First-principles data

formula & symmetry & system & theory & result \\
\hline
Mg$_2$Cd$_3$S$_3$Se$_2$ (100) & Imm2 & 4.2 Å slab & HSE06 & calculated band gap 3.12 eV \\
YNi$_6$Ge$_6$ & P6/mmm & - & HISS & electronic density of states near the Fermi level (within about 0.4 eV) 0.299 states/eV per atom \\
CaAlF$_6$ (001) & Fm$\bar{3}$m & 4.0 Å slab & r2SCAN & work function 9.32 eV \\
MnNi$_2$Zn & I4/mmm & - & PET-OMat-S (machine-learned potential) & Hill-averaged shear modulus G$_H$ 60.72 GPa; E$_{VRH}$ 159.7 GPa; C11 208.4 GPa; C12 80.91 GPa; C13 137.1 GPa; C33 172.1 GPa \\